Simulation summary

Within r²SCAN, Nb6Sc5MgO24 in P-1, triclinic is found to have a heat of formation of -3.2 eV per atom.
Within r²SCAN, Nb2Sr3O7 in I4/mmm, tetragonal is found to have an incompressibility of 158 GPa.
Within the study of a defect (r2SCAN, against HSE06's band edges), Na on Ca's site in Ba3Ca4H12BrCl in P-6 is found to have a dopant defect formation energy with E_F at the centre of the gap of 1.48 eV.
Within r2SCAN+rVV10, ZnSeO4 in Pnma, orthorhombic is found to have a hole self-trapping energy of 0.53 eV and a depth of the hole polaron level of 1.85 eV.
CdInF3 in P4/nmm was studied in r2SCAN+rVV10, where its magnetic moment equals 0.0 Bohr magnetons per atom.
Within r²SCAN, the (-131) Cr4LiN5 surface in P-1, triclinic is found to have a surface energy γ of 1.2 J m-2.
BCN in Pm was studied in r2SCAN+rVV10, where its shear modulus μ equals 106 GPa and its Young's modulus E equals 259 GPa.
the (11-21) Ga2Sr3Ge4O14 surface in P321, trigonal was studied in r²SCAN (remark: may be polar), where its surface energy γ equals 1.2 J m-2.
Within r²SCAN, RaSrWO5 in Pnma is found to have a heat of formation of -2.9 eV per atom.
Within r2SCAN+U, V2HgO6 in C2/m, monoclinic is found to have a shear modulus μ of 22 GPa and a Young's modulus E of 54 GPa.
Y10O21 in C2/m, monoclinic was studied in r2SCAN+rVV10, where its heat of formation equals -3.2 eV per atom.
TcGa14SiN16 in Cm, monoclinic was studied in r²SCAN, where its incompressibility equals 192 GPa.
ZnPt8Ti7Si8 in F-43m, cubic was studied in r²SCAN, where its crystal density equals 8.98 g cm⁻³, its ΔE vs. competing phases equals 64 meV atom⁻¹, its cohesive energy equals 5.81 eV per atom and its DOS at the Fermi level equals 0.62 per eV per atom.
Within HSE06, NaBa2YTi4O12 in P2/c is found to have a computed bandgap energy of 5.8 eV.
InBa2Sb2F in P42/mcm, tetragonal was studied in HSE06, where its computed bandgap energy equals 1.5 eV.
GdCu11P4O16 in Pm, monoclinic was studied in HSE06, where its computed minimum direct band gap equals 0.13 eV.
Within HSE06, Hf2ZrO6 in P42/nmc is found to have an average volume per atom of 11 A^3/atom.
SnHf5N8 in C2/m, monoclinic was studied in r²SCAN, where its computed bandgap energy equals 1.3 eV.
Within r²SCAN, ordered PdIn0.75Al0.25 in R3, rhombohedral is found to have a heat of formation of -0.6 eV per atom.
Within r²SCAN, Ir2Ru4Pt3Cu3O24 in Immm, orthorhombic is found to have an incompressibility of 239 GPa.
Within HSE06, TiCa4N4 in Cmcm, orthorhombic is found to have a computed minimum direct band gap of 2.79 eV.
Within r²SCAN, Hf3InRb4SbO12 in P3m1, trigonal is found to have a heat of formation of -2.6 eV per atom.
Within rev-vdW-DF2, GeMo2Te4Cl2 in P-3m1, trigonal is found to have a magnetic moment of 0.0 Bohr magnetons per atom.
Within r2SCAN+rVV10, ScCuSrBaO3Te in P4/nmm, tetragonal is found to have a heat of formation of -2.7 eV per atom.
Within r2SCAN+rVV10, TiCu2BaS4 in P21/c, monoclinic is found to have an average volume per atom of 22 A^3/atom.
Within r²SCAN, Be4TeO7 in F-43m, cubic is found to have a crystal density of 4.20 g cm⁻³, a ΔE vs. competing phases of -62 meV atom⁻¹ and a cohesive energy of 5.47 eV per atom. As measured, Be4TeO7 (F-43m) has a density of 4.2 g/cm³ (cubic, powder, measured density).
Ca5Si4B30 in Amm2, orthorhombic was studied in r²SCAN, where its average volume per atom equals 11 A^3/atom.
Within HSE06, SnAlLaBaO6 in F-43m, cubic is found to have a computed minimum direct band gap of 5.14 eV, a bandgap calculated with spin–orbit coupling (SOC) of 5.14 eV, a crystal density of 6.96 g cm⁻³ and a ΔE vs. competing phases of 96 meV atom⁻¹.
Within r2SCAN+rVV10, Cs3SiB11H2 in Cmcm, orthorhombic is found to have a heat of formation of -0.2 eV per atom.
the (110) RuNiHf2Sb2 surface in I-42d, tetragonal (spin-restricted) was studied in r²SCAN, where its ionization potential equals 4.1 eV.
Fe13Ga3 in Amm2 was studied in r²SCAN, where its average volume per atom equals 12 A^3/atom.
alpha-Al2O3 was studied in HSE06, where its computed bandgap energy equals 8.2 eV. Measurements on it find a band gap of 8.8 eV (α, 300 K).